At the r²SCAN level, Al3Pt4La2Ge (P-4m2, tetragonal) shows a Bader volume averaged over La sites of 21.0 Å3, a Bader volume averaged over Pt sites of 28.7 Å3, a Bader volume averaged over Al sites of 7.2 Å3 and a Bader volume averaged over Ge sites of 16.2 Å3.

According to r2SCAN+rVV10, Sn3AuSb2 (Immm, orthorhombic) has a Bader volume averaged over Au sites of 25.7 Å3, a Bader volume averaged over Sn sites of 23.6 Å3 and a Bader volume averaged over Sb sites of 28.7 Å3.